First-principles data

Compound; Symmetry; System; Theory; Remark; Surface energy [J/m²]; experiment
CsCl-type RbI; -; (110) surface plane, 12.3 Å thin film; SevenNet-0+D3(BJ) (machine-learned potential); -; 0.19; -
hcp Hf; -; (10-10) surface plane, 16.4 Å thin film; r2SCAN meta-GGA; -; 2.08; -
InP; -; (110) surface plane, 6.3 Å thin film; RPBE+D3(BJ); doubtful: it includes the strain energy of another functional's geometry; 1.04; surface energy = 0.86 J/m² ((110) face, fracture surface energy)
ordered TaAs₀.₅P₀.₅; Imm2; (010) surface plane, 3.4 Å thin film; DFT (PBE); -; 1.74; -
Zr₄AuP; P4/mcc; (101) surface plane, 8.3 Å thin film; DFT (PBEsol); -; 1.80; -
ZrNiSi₂; Pmn2₁; (100) surface plane, 3.9 Å thin film; DFT (PBE); -; 1.46; -
CdTe; -; (110) surface plane, 9.2 Å thin film; r2SCAN meta-GGA; doubtful: it includes the strain energy of another functional's geometry; 0.26; -
ordered AlAs₀.₅Sb₀.₅; R3m; (11-20) surface plane, 8.4 Å thin film; SevenNet-0 (machine-learned potential); -; 0.45; -